Crystal & Symmetry & Case & Functional & Remark & Result \\
\hline
InSSbTe$_{2}$ & R3m, rhombohedral & - & PET-OMat-S+D3(BJ) (machine-learned potential) & without LO-TO splitting & highest phonon wavenumber at q = 0 (without LO–TO splitting) 214 cm⁻¹ \\
Ge$_{4}$Pb$_{3}$Si & P$\bar{4}$3m, cubic & - & PET-OMAD-S (machine-learned potential) & - & bulk modulus B 46 GPa \\
NiSi$_{4}$Ti & R$\bar{3}$m, rhombohedral & - & PBE & - & unit-cell edge length a 3.676 Å; unit cell dimension c 22.93 Å; theoretical density 4.063 g/cm³; mean NN distance 2.380 Å; minimum nearest-neighbour distance 2.307 Å \\
marcasite-type As$_{2}$Ni(100) slab & - & 4.7 Å film & PBEsol & - & surface formation energy 1.6 J/m^2 \\